Calculated properties

compound	symmetry	system	theory	remark	result
Au2AgCu2In2	C2/m	-	PET-OMAD-S (machine-learned potential)	-	lowest optical phonon at the zone centre (negative if imaginary) 39.51 cm⁻¹
IrPd2	I4/mmm	on the lattice of CoPd2	r2SCAN	-	mean distance to the nearest neighbour 2.672 Å; mean distance from the Ir site to its 12 nearest neighbours 2.684 Å
CrCs4Te4	I-42m, no. 121	-	HSE03	-	largest spin moment on one atom 2.876 μB
AlAgMg2Te4	I-42m, no. 121	-0.5% biaxial strain in the (100) plane	BEEF-vdW	-	hole mass (harmonic mean over directions) 0.429 m_e; energy relative to the unstrained cell 0.143 meV/atom; mean in-plane stress, positive in tension -0.203 GPa
C10H12Cl2AuN4O2	P-1, no. 2	-	rVV10	doubtful: a missing or small moment may come from starting with too little spin, or none	computed band gap 0.00 eV
AlAg2	Pmmn, no. 59	-1% biaxial strain in the (001) plane	EAM (force field)	-	volume 16.6 Å³ per atom
CuTiB	R3m, no. 160	-	PET-OMat-S (machine-learned potential)	-	elastic Debye temperature 547.6 K
Ag2MgTeSe4	Imma, no. 74	-	r2SCAN	-	density of states within about 0.4 eV of the Fermi level 0.281 states/eV per atom